Computed values

bare m-ZrO2(-111), band of the Hf-Cl stretch of Cl bonded to Hf (one mode per cell) at the reacting site after the step HfCl3* → HfCl2* + Cl* (earlier: HfCl4 dissociates at its bond to Cl), 1.3 nm² surface cell | r²SCAN+rVV10 (remark: the product may have lower forms; less sure, as it couples to atoms that were held) | fraction of the band's vibrational character from the assigned motion: 62 %
gaseous GaMe3(thf), name: trimethyl(tetrahydrofuran)gallium | r²SCAN-D4//ωB97X-D3(BJ) (remark: not checked against measurements) | vertical IP: 8.30 eV | adiabatic ionisation potential (AIP): 7.36 eV
InP (indium phosphide), complex of O incorporated on the P sublattice and an interstitial H atom, charge +2, Cs symmetry, atom: the defect's H, with 1 O as neighbours | r2SCAN meta-GGA (remark: the structure may be metastable in r2SCAN) | on-site IFC along the stiffest principal axis (rest of the lattice fixed): 45.6 eV/Å² | second-largest eigenvalue of the single-atom Hessian (all other atoms frozen): 3.05 eV/Å² | lowest eigenvalue of the single-atom Hessian (all other atoms frozen): 1.33 eV/Å² | H − D isotopic difference in harmonic zero-point vibrational energy (ZPVE): 88 meV
Cu (copper) (Fm-3m), ordered Al-for-Cu substitution (1 per 16 Cu sites), neutral Cu15Al cell with Im-3m symmetry, [110] tension, lateral contraction and shears free to relax | r2SCAN meta-GGA | lateral strain ε_lat normal to the plane containing the load axis and [001] at 1% longitudinal tensile strain: 0.2 % | lateral strain ε_lat normal to the plane containing the load axis and [001] at 2.5% longitudinal tensile strain: 0.5 % | lateral strain ε_lat normal to the plane containing the load axis and [001] at 5% longitudinal tensile strain: 1.1 % | lateral strain ε_lat normal to the plane containing the load axis and [001] at 6.2% longitudinal tensile strain: 1.5 % | lateral strain ε_lat normal to the plane containing the load axis and [001] at 6.9% longitudinal tensile strain: 1.8 % | lateral strain ε_lat normal to the plane containing the load axis and [001] at 7.5% longitudinal tensile strain: 2.0 %
amorphous SiO2 surface with 4.1 OH groups per nm², band of the Si-O stretch of OH bonded to Hf and Si (one mode per cell) at the reacting site after the step O-H* + HfCl4 → O-HfCl3* + HCl, 1.5 nm² surface cell | rev-vdW-DF2 (remark: one small patch, and a learned potential made the glass; the product may have lower forms) | d_avg of the bonds involved in the stretching mode: 1.687 Å
α-aluminum oxide, complex of Ca incorporated on the Al sublattice and Si incorporated on the Al sublattice, +2 charge state, S = 1, near-C1 symmetry | HSE06 hybrid DFT | combined contribution of all aluminum atoms to the net spin magnetisation: -0.03 electrons | combined contribution of all calcium atoms to the net spin magnetisation: 0.03 electrons | combined contribution of all oxygen atoms to the net spin magnetisation: 2.00 electrons | combined contribution of all silicon atoms to the net spin magnetisation: 0.00 electrons
clean W(110) surface, N atom (bonded to 2 N, and to W of the surface) of intact adsorbed benzotriazole, adsorbed at an areal density of 0.88/nm² | RPBE ΔSCF on r²SCAN+rVV10 geometries (remark: not checked against measurements) | core-level N 1s binding-energy shift (relative to N bonded to 2 N in gaseous benzotriazole, after adding the adsorbate-free surface's work function): -2.18 eV
manganese on the scandium sublattice at the (113)[1-10] symmetric tilt CSL boundary (Σ = 11) in the L1_2 phase of Al3Sc, area per solute atom of 1.11 nm² | RPBE (remark: not checked against measurements) | Rice-Wang change in work of separation per solute atom, solute at its most stable site on either fracture surface (negative if embrittling): 0.02 eV
m-ZrO2 (001) slab in vacuum (P21/c, 6 cation layers), (2×1) slab cell, clean, 1 Ta-for-Zr and 1 N-for-O substitutions per 54 Å² surface unit cell, dopants in the subsurface cation layer (second from the surface) | r²SCAN+rVV10 (remark: not checked against measurements; the k-mesh can miss a band edge) | depth of the valence band maximum below the vacuum level of the face near the dopants: 8.01 eV | ionization energy at the surface far from the dopants: 7.75 eV | electron affinity (E_vac − EC), near-dopant face: 4.05 eV | electron affinity of the far surface: 3.79 eV | calculated band-gap energy (counting any surface states): 3.96 eV
polar orthorhombic (Pca21) HfO2 with Ca on 3.12% of the cation sites and Ta on 6.25% of the cation sites, stress-free, one quasi-random Hf29Ta2CaO64 cell, uniform polarization reversal through the tetragonal structure | r²SCAN+rVV10 (remark: this method missed its lab check; real films switch at far lower fields) | intrinsic coercive field from the maximum slope of the switching path, forward: 17.3 MV/cm | theoretical intrinsic coercivity from the steepest slope of the polarization-reversal path, backward: 17.6 MV/cm
reaction in which H2O2 in water oxidizes the silicon–germanium bond of the SiGe model cluster SiH2(GeH3)-GeH3, stepwise oxidation mechanism, 6 additional explicit waters, etchant concentration 1 mol/L | ωB97M-V/SMD//B3LYP-D4 (remark: this method missed its lab check; ωB97M-V's barriers for Ge and SiGe are far above those from measured etch rates) | ΔG‡ component at 25 °C from the electronic energy in vacuum: 72.7 kJ/mol | solvation part of ΔG_act (continuum model, T = 25 °C): 3.6 kJ/mol | zero-point component ΔE_ZPE of the Gibbs activation energy at 25 °C: -4.0 kJ/mol | thermal enthalpy part of the Gibbs energy barrier at 25 °C: 0.1 kJ/mol | ΔG‡ − ΔH‡ at 25 °C (entropic term, −TΔS‡): 52.4 kJ/mol
MoSi2 (I4/mmm), Cr on Si's site, rich limits set by the pure elements or spontaneous vacancies, ignoring other compounds | RPBE on r²SCAN geometries (remark: not checked against measurements; may not be converged with the cell's size) | solution energy of Cr under Mo-rich conditions, relative to bulk Cr: 1.56 eV | solution energy of Cr under Si-rich conditions, relative to bulk Cr: 2.25 eV
polar orthorhombic hafnia (Pca2_1), complex of Mg incorporated on the Hf sublattice and Si incorporated on the Hf sublattice, charge -1, spin 1/2, about C1 symmetry, nucleus: O with 1 Si at 1.89 Å and 2 Hf at 2.09 to 2.21 Å, 2.19 Å from the atom with the most spin | PBEsol on HSE06 geometries (remark: this charge is never the stable one; the electron may be partly the host's own) | ¹⁷O isotropic hyperfine coupling constant: -41.5 MHz | axial component of the ¹⁷O hyperfine tensor, (A∥ − A_iso)/2: -46.0 MHz | ¹⁷O quadrupole coupling constant: -3.34 MHz | N↑ − N↓ in the atom's Voronoi cell: 0.287 electrons
C-type yttria, complex of Al incorporated on the Y sublattice and Hf incorporated on the Y sublattice, charge -1, on the Y site with 6 O at 2.25 to 2.33 Å and the Y site with 6 O at 2.28 Å, atom: Al with 2 O at 1.77 to 1.79 Å, part of the defect | PBEsol ΔSCF on r²SCAN geometries (remark: such values missed their lab check, which had only other elements) | Al 2p XPS chemical shift vs. Al on the Y site (q = 0): -1.14 eV
bare Ti(0001) surface, ordered monolayer of the thiol C6H6S (R-SH → RS* + ½ H2, R = phenyl), 2-molecule cell, 4.49 molecules/nm² | rev-vdW-DF2 (remark: r2SCAN+rVV10's magnetism here may be an artefact; a ring has leant over, and binds through its carbons; without spin, though the layer may be magnetic) | average number of bonds between adsorbate and surface, Nb: 12 per molecule | avg. bond length, adsorbate C to substrate Ti: 2.38 Å | avg. bond length, adsorbate S to substrate Ti: 2.48 Å
cubic boron phosphide, interstitial Al atom, net charge: +2, unpaired electrons: 1, free-carrier scattering omitted | HSE06 (partly with r²SCAN force constants) + T-matrix and Boltzmann transport (remark: the same calculation in r2SCAN missed its lab check on dopants that give free carriers; leaves out scattering by the defect's spin or reorientation; from a small supercell, whose images affect the defect strongly; the force constants are rough) | n_defect for a 10% reduction in κL at 300 K: 4.3e+18 cm^-3 | n_defect for a 50% reduction in κL at 300 K: 7e+19 cm^-3
fluorinated monoclinic HfO2(-111) surface at a F coverage of 18.3 nm⁻², reaction Hf* + 4 F* + 4 HNMe2(g) → Hf vacancy + Hf(NMe2)4(g) + 4 HF(g) at a top Hf atom (originally bonded to 6 F; already out on the surface, 6.3 Å from its lattice site), reconstructed surface, 1.31 nm² cell | rev-vdW-DF2//r²SCAN+rVV10 (remark: r2SCAN+rVV10 missed its lab check on which materials etch; the surface has many rebuilt forms, and lower ones may exist; the surface is metastable, as it has a lower form) | ΔE_overall per atom removed: 6.58 eV
zinc-blende boron nitride, complex of S incorporated on the N sublattice and S incorporated on the N sublattice, q = 0 | r2SCAN meta-GGA (remark: such values missed their lab check, which had only other elements) | initial-state B 1s core-level shift ΔEB with respect to the perfect crystal for the atom at 5.8 Å from the defect centre: -0.49 eV
[NbO(OH)3(H2O)2](aq) + C2H4O2(aq) = [NbO(C2H3O2)(OH)2(H2O)2](aq) + H2O, ligand, in any protonation state: acetate | r²SCAN-D4/SMD//B3LYP-D4 with 12 explicit outer waters (remark: not checked against measurements, and ωB97M-V/SMD's mean absolute error on binding constants is 2.5 log units) | log10 equilibrium constant (25 °C): 2.5
elementary step Co(CO)3(NO)* → Co(CO)3* + NO* over the Si termination of CoSi2(111) in the presence of preadsorbed iodine (5.4 atoms/nm²), supercell area of 1.12 nm² | harmonic transition-state theory on rev-vdW-DF2 (remark: this method missed its lab check on clean surfaces' barriers; only an estimate, as no saddle converged; may be too fast, as any rise to the separated fragments isn't counted) | log10 of the forward rate coefficient in s⁻¹ at 200 °C: -0.9 | log10 of the forward rate coefficient in s⁻¹ at 300 °C: 1.3 | log10 of the forward rate coefficient in s⁻¹ at 400 °C: 2.8 | decadic logarithm of the reactive sticking coefficient at 300 °C in the absence of blocking by the layer: -13.1
hexagonal MoP (molybdenum phosphide) (P-6m2), freestanding (0001) thin film (t = 3.02 nm), 19 atomic layers, Mo-terminated on both sides, ordered O adlayer of 5.5 atoms/nm² on the top surface, T = 300 K, transport along [11-20], projected onto atomic spheres | r2SCAN meta-GGA | proportion of conductance from surface states in the ballistic limit (weight within 5 Å of the surface exceeding 75%): 9 %
polar o-ZrO2 with 6.25% of the cations replaced by Mg and 3.12% of the O sites left vacant as compensation, (001) film, +2% biaxial strain, one Zr30Mg2O62 SQS, lowest-barrier unconstrained switching path found, 32 f.u. | HSE06 on r²SCAN+rVV10 geometries | calculated band-gap energy (at the transition state): 5.49 eV
ZnO (P63mc) with Mn on 2.78% of the Zn sites (1.2×10²¹ cm⁻³), periodic array of neutral dopants, at the undoped r2SCAN lattice, no spin-orbit coupling | TASK on r²SCAN geometries (remark: not checked against measurements; one dopant per cell can't show mixed charge states) | host-band free-carrier count per dopant: 0.00
the reaction TiCpCl3* → TiCpCl2* + Cl* on Si-terminated C54-TiSi2(111) precovered with 17.6 Ti per nm², 1.36 nm² cell | harmonic transition-state theory on r²SCAN+rVV10//rev-vdW-DF2 (remark: the same calculation in rev-vdW-DF2 missed its lab check on clean surfaces' barriers; the program warned about an electronic state; an adsorbed state may be short-lived; it may split as it lands; may be too fast, as any rise to the separated fragments isn't counted) | log10 of the forward rate coefficient in s⁻¹ at 200 °C: 11.8 | log10 of the forward rate coefficient in s⁻¹ at 300 °C: 12.0 | log10 of the forward rate coefficient in s⁻¹ at 400 °C: 12.1